Simulation summary

Q: What does r²SCAN give for TbN (Fm-3m) (at 300 K)?
A: The frequency ω at which the normalized cumulative κ<sub>L</sub> of 100 nm grains reaches 50% is 125 cm-1 and the frequency ω at which the normalized cumulative κ<sub>L</sub> of 100 nm grains reaches 90% is 341 cm-1.

Q: What does r²SCAN give for CsGdMo2O8 (P2/c) (at 600 K)?
A: The frequency ω at which the normalized cumulative κ<sub>L</sub> of 100 nm grains reaches 50% is 90 cm-1 and the frequency ω at which the normalized cumulative κ<sub>L</sub> of 100 nm grains reaches 90% is 807 cm-1.

Task: estimate the r2SCAN+rVV10 result for InS (indium monosulfide) (C2/m) (absolute temperature 300 K).
Answer: frequency ω at which the normalized cumulative κ<sub>L</sub> of 100 nm grains reaches 50% 61 cm-1 and frequency ω at which the normalized cumulative κ<sub>L</sub> of 100 nm grains reaches 90% 118 cm-1

Task: estimate the r²SCAN result for RuGaSbO<sub>6</sub> (P4<sub>2</sub>nm) (absolute temperature 600 K).
Answer: frequency ω at which the normalized cumulative κ<sub>L</sub> of 100 nm grains reaches 50% 121 cm-1 and frequency ω at which the normalized cumulative κ<sub>L</sub> of 100 nm grains reaches 90% 259 cm-1

Task: estimate the r²SCAN result for Ag2TeO4 (C2/m) (at 600 K).
Answer: frequency ω at which the normalized cumulative κ<sub>L</sub> of 100 nm grains reaches 50% 108 cm-1 and frequency ω at which the normalized cumulative κ<sub>L</sub> of 100 nm grains reaches 90% 342 cm-1

Task: estimate the r²SCAN result for CaMgSn (P-62m) (at 600 K).
Answer: frequency ω at which the normalized cumulative κ<sub>L</sub> of 100 nm grains reaches 50% 56 cm-1 and frequency ω at which the normalized cumulative κ<sub>L</sub> of 100 nm grains reaches 90% 103 cm-1

Task: estimate the r2SCAN+rVV10 result for Y3BiS6 (R-3) (at 300 K).
Answer: frequency ω at which the normalized cumulative κ<sub>L</sub> of 100 nm grains reaches 50% 43 cm-1 and frequency ω at which the normalized cumulative κ<sub>L</sub> of 100 nm grains reaches 90% 139 cm-1

Q: What does r2SCAN+U give for MnO<sub>2</sub> (manganese dioxide) (P4<sub>2</sub>/m) (absolute temperature 600 K)?
A: The frequency ω at which the normalized cumulative κ<sub>L</sub> of 100 nm grains reaches 50% is 157 cm-1 and the frequency ω at which the normalized cumulative κ<sub>L</sub> of 100 nm grains reaches 90% is 336 cm-1.